Computed values

Crystal, Symmetry, Case, Theory, Result
Rb3KCl4F4, "Amm2, No. 38", -, r²SCAN, highest zone-centre vibration of the computed cell 427.6 cm⁻¹; energy of mixing from RbClF and KClF in the I4/mmm structure 4.300 meV/atom
CdZnMgSSe2, "Cc, No. 9", -, HSE, highest zone-centre vibration of the computed cell 337.9 cm⁻¹; energy of mixing from MgCd2SSe2 and MgZn2SSe2 in the Cmc21 structure 1.029 meV/atom
Ba2La2NaAgS6, Amm2, -, HSE, highest zone-centre vibration of the computed cell 307.7 cm⁻¹
SnPbSSe, Cm, -, LDA, highest zone-centre vibration of the computed cell 207.7 cm⁻¹
magnesium sulphide, "P42/mnm, No. 136", at 2 GPa, r²SCAN, highest zone-centre vibration of the computed cell 391.4 cm⁻¹
ZnHg2MgTe4, "I-42m, No. 121", -, HSE, highest zone-centre vibration of the computed cell 242.8 cm⁻¹
Si5GeP8, Cc, -, r²SCAN, highest zone-centre vibration of the computed cell 530.3 cm⁻¹; energy of mixing from Si3P4 and Ge3P4 in the P31c structure 3.115 meV/atom
Cu3SeS, "R3, No. 146", -, MACE-MPA-0 (machine-learned potential), highest zone-centre vibration of the computed cell 241.2 cm⁻¹; energy of mixing from Cu3S2 and Cu3Se2 in the R32 structure 5.481 meV/atom
Mg4Bi2AsPO12, Amm2, -, r²SCAN, highest zone-centre vibration of the computed cell 1109 cm⁻¹
Hf2Ti2Se5S3, P1, -, r²SCAN+rVV10, highest zone-centre vibration of the computed cell 329.5 cm⁻¹; energy of mixing from HfTiS4 and HfTiSe4 in the C2/c structure 3.645 meV/atom
Cr2MnSe4, "P-1, No. 2", "-3% biaxial strain in the (001) plane, other dimensions held", GGA-PBEsol, "highest zone-centre vibration of the computed cell 294.9 cm⁻¹; largest spin moment on one atom 3.690 μB; energy relative to the unstrained cell 14.99 meV/atom; mean in-plane stress, positive in tension -4.420 GPa"
RbPbSbBr4Cl2, C2, -, HSE, highest zone-centre vibration of the computed cell 215.1 cm⁻¹; energy of mixing from RbPbSbCl6 and RbPbSbBr6 in the P312 structure -0.274 meV/atom